Computed values

We ran HSE06 on C$_{4}$H$_{24}$Cl$_{2}$N$_{8}$NiO$_{8}$Se$_{4}$ in P-1 and found that its theoretical band-gap energy is 4.09 eV.
When Mn$_{2}$WV$_{2}$ in R-3m is calculated with HSE06, the theoretical band-gap energy is 0.00 eV.
We ran HSE06 on Pb$_{5}$Se$_{7}$ in C2/m and found that its theoretical band-gap energy is 0.00 eV.
When ordered Cd$_{0.2}$Hg$_{0.4}$Zn$_{0.4}$Se in R3m (R3m ordering, 12% unlike pairs) is calculated with HSE06, the theoretical band-gap energy is 0.83 eV.
When TiBi$_{2}$SrO$_{6}$ in R3 (external pressure of 12 GPa) is calculated with HSE06, the theoretical band-gap energy is 3.89 eV.
When MnVSrP$_{2}$ in I-4m2 is calculated with HSE06 (remark: doubtful), the theoretical band-gap energy is 0.00 eV.
Experimentally, Al2Se3 (defect wurtzite, P63mc) has a band gap of 3.1 eV (300 K). We ran AK13 on Al$_{2}$Se$_{3}$ (aluminum selenide) in Pna2$_{1}$ and found that its theoretical band-gap energy is 2.05 eV.
We ran LDA on TiVS4 in P-3m1 and found that its theoretical band-gap energy is 0.00 eV.
We ran LDA (VWN) on Hf$_{4}$BN$_{3}$ in Pm-3m and found that its theoretical band-gap energy is 0.00 eV.
We ran rev-vdW-DF2 on HgN3 in P21/c (at 0.5 GPa) and found that its theoretical band-gap energy is 2.00 eV.
When CH$_{3}$Cl$_{3}$Sn in Pnma (external pressure of 3 GPa) is calculated with rVV10, the theoretical band-gap energy is 3.10 eV.
When CH$_{3}$BCl$_{5}$NSi in P2$_{1}$/m is calculated with B3LYP, the theoretical band-gap energy is 6.68 eV.